Computed values

| crystal | system | theory | remark | initial-state chemical shift of the In 1s binding energy from its mean in the defect-free film [eV] | In 1s binding energy shift without final-state effects, relative to the same atom in the absence of the defect [eV] |
|---|---|---|---|---|---|
| amorphous phase of In-Ga-Zn-O with 3:1:1 cation stoichiometry | In atom (bonded to 5 O; 3.24 Å from the defect) at interstitial H (charge -1; as H on metal; nearest metals Zn at 1.7 Å, In at 1.8 Å, Zn at 2.8 Å, Ga at 3.1 Å and In at 3.2 Å) | r2SCAN | not checked against measurements; a learned potential made the glass; usually not the lowest form at this charge; without the cell's charged background, about 0.2 eV higher per unit of positive charge; with the core hole its sign may differ | 0.10 | 0.09 |
| indium gallium oxide (amorphous, 2 In per 1 Ga) | In atom (bonded to 5 O; 3.71 Å from the defect) at interstitial H (charge -1; as H on metal; nearest metals In at 1.9 Å, In at 1.9 Å, Ga at 2.3 Å, In at 3.2 Å and Ga at 3.3 Å) | r2SCAN | not checked against measurements; a learned potential made the glass; usually not the lowest form at this charge; without the cell's charged background, about 0.2 eV higher per unit of positive charge; with the core hole its sign may differ | -0.53 | -0.22 |
| indium zinc oxide (amorphous, 2 In per 1 Zn) | In atom (bonded to 6 O; 3.95 Å from the defect) at an O vacancy holding one H (charge +1; as H on metal; the missing O was bonded to 3 In; nearest metals In at 2.1 Å, In at 2.2 Å, In at 2.5 Å, Zn at 3.1 Å and Zn at 3.1 Å) | r2SCAN | not checked against measurements; a learned potential made the glass; without the cell's charged background, about 0.2 eV higher per unit of positive charge; with the core hole its sign may differ | -0.23 | 0.13 |
| indium gallium oxide (amorphous, 1 In per 5 Ga) | In atom (bonded to 5 O; 3.01 Å from the defect) at interstitial H (charge -1; as a hydroxyl; nearest metals Ga at 2.6 Å, Ga at 2.6 Å, Ga at 2.8 Å, Ga at 2.8 Å and In at 3.0 Å) | r2SCAN | not checked against measurements; a learned potential made the glass; the structure isn't a minimum in HSE06; metals trap two of the electrons, and in HSE06 such forms are almost never as stable as charge +1; includes a lasting rearrangement of the glass; without the cell's charged background, about 0.2 eV higher per unit of positive charge; with the core hole its sign may differ | 0.12 | 0.15 |
| amorphous In-Zn oxide (In:Zn = 1:2) | In atom (bonded to 6 O; 3.98 Å from the defect) at an O vacancy holding one H (charge -1; as H on metal; the missing O was bonded to 5 Zn; nearest metals Zn at 1.8 Å, Zn at 1.9 Å, Zn at 2.1 Å, Zn at 2.2 Å and Zn at 2.3 Å) | r2SCAN | not checked against measurements; a learned potential made the glass; it may ionize in a larger cell; metals trap two of the electrons, and in HSE06 such forms are almost never as stable as charge +1; without the cell's charged background, about 0.2 eV higher per unit of positive charge; with the core hole its sign may differ | 0.23 | 0.03 |
| amorphous phase of In-Ga-Zn-O with 2:3:1 cation stoichiometry | In atom (bonded to 6 O; 3.99 Å from the defect) at an O vacancy holding one H (charge +1; as H on metal; the missing O was bonded to 2 In and 2 Ga; nearest metals Ga at 1.9 Å, Ga at 2.2 Å, In at 2.4 Å, In at 2.4 Å and Zn at 3.5 Å) | r2SCAN | not checked against measurements; a learned potential made the glass; without the cell's charged background, about 0.2 eV higher per unit of positive charge; with the core hole its sign may differ | -0.03 | 0.14 |
| amorphous phase of In-Ga-Zn-O with 3:2:1 cation stoichiometry | In atom (bonded to 5 O; 3.70 Å from the defect) at an O vacancy (charge 0; the missing O was bonded to 1 In, 1 Ga and 1 Zn; nearest metals Zn at 1.6 Å, Ga at 1.6 Å, In at 2.2 Å, Ga at 3.2 Å and Ga at 3.7 Å) | r2SCAN | not checked against measurements; a learned potential made the glass; with the core hole its sign may differ | 0.14 | 0.07 |
| amorphous In-Ga-Zn oxide (In:Ga:Zn = 1:4:1) | In atom (bonded to 6 O; 3.53 Å from the defect) at an O vacancy (charge +2; the missing O was bonded to 3 In and 1 Ga; nearest metals In at 2.4 Å, In at 2.5 Å, In at 2.5 Å, Ga at 2.5 Å and Ga at 3.2 Å) | r2SCAN | not checked against measurements; a learned potential made the glass; includes a lasting rearrangement of the glass; without the cell's charged background, about 0.2 eV higher per unit of positive charge; with the core hole its sign may differ | 0.21 | -0.17 |
| indium zinc oxide (amorphous, 5 In per 1 Zn) | In atom (bonded to 6 O; 3.95 Å from the defect) at an O vacancy (charge 0; the missing O was bonded to 3 In; nearest metals In at 1.6 Å, In at 1.9 Å, In at 2.1 Å, In at 3.6 Å and In at 3.6 Å) | r2SCAN | not checked against measurements; a learned potential made the glass; with the core hole its sign may differ | -0.16 | 0.17 |
| amorphous phase of In-Ga-Zn-O with 5:1:6 cation stoichiometry | In atom (bonded to 6 O; 2.72 Å from the defect) at interstitial H (charge -1; as a hydroxyl; nearest metals Zn at 2.4 Å, Zn at 2.4 Å, Zn at 2.4 Å, Ga at 2.6 Å and In at 2.7 Å) | r2SCAN | not checked against measurements; a learned potential made the glass; it may ionize in a larger cell; metals trap two of the electrons, and in HSE06 such forms are almost never as stable as charge +1; includes a lasting rearrangement of the glass; without the cell's charged background, about 0.2 eV higher per unit of positive charge; with the core hole its sign may differ | -0.30 | -0.05 |
| amorphous phase of In-Ga-Zn-O with 3:1:2 cation stoichiometry | In atom (bonded to 6 O; 3.53 Å from the defect) at an O vacancy with one H 2.8 Å away (charge -1; as H on metal; the missing O was bonded to 1 In, 1 Ga and 2 Zn; the metals nearest to the vacant site are Ga at 1.5 Å, In at 1.8 Å, Zn at 2.7 Å, Zn at 2.9 Å and Zn at 3.0 Å) | r2SCAN | not checked against measurements; a learned potential made the glass; it may ionize in a larger cell; metals trap two of the electrons, and in HSE06 such forms are almost never as stable as charge +1; without the cell's charged background, about 0.2 eV higher per unit of positive charge; with the core hole its sign may differ | -0.02 | 0.03 |
| indium gallium oxide (amorphous, 1 In per 1 Ga) | In atom (bonded to 4 O; 3.26 Å from the defect) at an O vacancy with one H 2.6 Å away (charge -1; as H on metal; the missing O was bonded to 2 In and 1 Ga; the metals nearest to the vacant site are Ga at 1.6 Å, In at 1.9 Å, In at 2.0 Å, Ga at 3.6 Å and In at 3.7 Å) | r2SCAN | not checked against measurements; a learned potential made the glass; metals trap two of the electrons, and in HSE06 such forms are almost never as stable as charge +1; without the cell's charged background, about 0.2 eV higher per unit of positive charge; with the core hole its sign may differ | -0.06 | -0.04 |
| In$_2$O$_3$ (amorphous) | In atom (bonded to 5 O; 3.74 Å from the defect) at interstitial H (charge -1; as a hydroxyl; nearest metals In at 2.5 Å, In at 2.6 Å, In at 2.8 Å, In at 2.9 Å and In at 3.0 Å) | r2SCAN | not checked against measurements; a learned potential made the glass; it may ionize in a larger cell; metals trap two of the electrons, and in HSE06 such forms are almost never as stable as charge +1; includes a lasting rearrangement of the glass; without the cell's charged background, about 0.2 eV higher per unit of positive charge; with the core hole its sign may differ | -0.01 | 0.20 |
| indium zinc oxide (amorphous, 1 In per 1 Zn) | In atom (bonded to 5 O; 3.61 Å from the defect) at interstitial H (charge -1; as H on metal; nearest metals Zn at 1.6 Å, Zn at 1.6 Å, In at 2.9 Å, In at 2.9 Å and In at 3.2 Å) | r2SCAN | not checked against measurements; a learned potential made the glass; usually not the lowest form at this charge; includes a lasting rearrangement of the glass; without the cell's charged background, about 0.2 eV higher per unit of positive charge; with the core hole its sign may differ | 0.36 | -0.08 |
| amorphous In-Ga oxide (In:Ga = 3:1) | In atom (neighbours O at 2.11, 2.16, 2.16, 2.20, 2.20 and 2.24 Å; nearest metal In at 3.17 Å; 2.71 Å from the defect) at interstitial H (charge +1; as a hydroxyl; nearest metals In at 2.5 Å, In at 2.7 Å, In at 2.9 Å, In at 3.0 Å and In at 3.1 Å) | r2SCAN | not checked against measurements; a learned potential made the glass; without the cell's charged background, about 0.2 eV higher per unit of positive charge; with the core hole its sign may differ | 0.31 | 0.47 |
| indium zinc oxide (amorphous, 1 In per 3 Zn) | In atom (bonded to 5 O; 2.56 Å from the defect) at interstitial H (charge +1; as a hydroxyl; nearest metals Zn at 2.4 Å, Zn at 2.5 Å, In at 2.6 Å, In at 2.7 Å and In at 2.7 Å) | r2SCAN | not checked against measurements; a learned potential made the glass; without the cell's charged background, about 0.2 eV higher per unit of positive charge; with the core hole its sign may differ | 0.15 | 0.28 |
| amorphous In-Ga-Zn oxide (In:Ga:Zn = 10:1:1) | In atom (bonded to 4 O; to 5 O without the defect; 2.49 Å from the defect) at an O vacancy holding one H (charge +1; as H on metal; the missing O was bonded to 3 In and 1 Ga; nearest metals Ga at 1.8 Å, In at 2.2 Å, In at 2.5 Å, In at 2.8 Å and In at 3.6 Å) | r2SCAN | not checked against measurements; a learned potential made the glass; the structure isn't a minimum in HSE06; without the cell's charged background, about 0.2 eV higher per unit of positive charge; with the core hole its sign may differ | 0.42 | 0.20 |
| amorphous In-Ga oxide (In:Ga = 1:2) | In atom (bonded to 5 O; 3.76 Å from the defect) at an O vacancy (charge +2; the missing O was bonded to 2 In and 1 Ga; nearest metals In at 2.2 Å, In at 2.3 Å, Ga at 2.8 Å, Ga at 3.3 Å and Ga at 3.5 Å) | r2SCAN | not checked against measurements; a learned potential made the glass; includes a lasting rearrangement of the glass; without the cell's charged background, about 0.2 eV higher per unit of positive charge; with the core hole its sign may differ | 0.51 | 0.12 |
| InGaZnO$_4$ (amorphous) | In atom (bonded to 6 O; 3.56 Å from the defect) at interstitial H (charge +1; as a hydroxyl; nearest metals Ga at 2.6 Å, In at 2.7 Å, In at 2.7 Å, Ga at 3.0 Å and Zn at 3.4 Å) | r2SCAN | not checked against measurements; a learned potential made the glass; includes a lasting rearrangement of the glass; without the cell's charged background, about 0.2 eV higher per unit of positive charge; with the core hole its sign may differ | -0.56 | -0.17 |
| amorphous In-Ga-Zn oxide (In:Ga:Zn = 2:1:2) | In atom (bonded to 4 O; to 5 O without the defect; 3.54 Å from the defect) at an O vacancy holding two H (charge +2; as one H on metal and a hydroxyl; the missing O was bonded to 1 In, 1 Ga and 1 Zn; nearest metals Ga at 1.7 Å, In at 2.3 Å, Zn at 2.4 Å, In at 3.3 Å and Zn at 3.4 Å) | r2SCAN | not checked against measurements; a learned potential made the glass; without the cell's charged background, about 0.2 eV higher per unit of positive charge; with the core hole its sign may differ | 0.92 | 0.49 |
| amorphous phase of In-Ga-Zn-O with 5:1:3 cation stoichiometry | In atom (bonded to 6 O; to 5 O without the defect; 2.70 Å from the defect) at interstitial H (charge -1; as a hydroxyl; nearest metals Zn at 2.4 Å, Zn at 2.5 Å, In at 2.7 Å, In at 3.0 Å and Zn at 3.1 Å) | r2SCAN | not checked against measurements; a learned potential made the glass; it may ionize in a larger cell; metals trap two of the electrons, and in HSE06 such forms are almost never as stable as charge +1; without the cell's charged background, about 0.2 eV higher per unit of positive charge; with the core hole its sign may differ | -0.12 | 0.19 |
| amorphous phase of In-Ga-Zn-O with 4:1:1 cation stoichiometry | In atom (bonded to 5 O and 1 H; to 6 O without the defect; 1.84 Å from the defect) at an O vacancy with one H 4.2 Å away (charge -1; as H on metal; the missing O was bonded to 1 In and 2 Ga; the metals nearest to the vacant site are Zn at 1.7 Å, In at 1.8 Å, In at 2.3 Å, In at 2.4 Å and Ga at 3.5 Å) | r2SCAN | not checked against measurements; a learned potential made the glass; metals trap two of the electrons, and in HSE06 such forms are almost never as stable as charge +1; without the cell's charged background, about 0.2 eV higher per unit of positive charge; with the core hole its sign may differ | 0.14 | -0.04 |
| amorphous phase of In-Ga-Zn-O with 1:1:2 cation stoichiometry | In atom (neighbours O at 2.07, 2.17, 2.40, 2.42 and 2.55 Å; H at 1.73 Å; nearest metal Zn at 3.21 Å; 1.73 Å from the defect) at an O vacancy holding two H (charge 0; as two H on metals; the missing O was bonded to 2 In and 2 Zn; nearest metals Zn at 1.8 Å, In at 2.2 Å, In at 2.4 Å, Zn at 2.6 Å and Ga at 3.3 Å) | r2SCAN | not checked against measurements; a learned potential made the glass; with the core hole its sign may differ | 0.27 | 0.17 |
| indium zinc oxide (amorphous, 1 In per 5 Zn) | In atom (bonded to 5 O; 3.94 Å from the defect) at interstitial H (charge -1; as H on metal; nearest metals Zn at 1.6 Å, Zn at 1.8 Å, Zn at 2.2 Å, Zn at 3.3 Å and Zn at 3.3 Å) | r2SCAN | not checked against measurements; a learned potential made the glass; usually not the lowest form at this charge; includes a lasting rearrangement of the glass; without the cell's charged background, about 0.2 eV higher per unit of positive charge; with the core hole its sign may differ | 0.33 | -0.06 |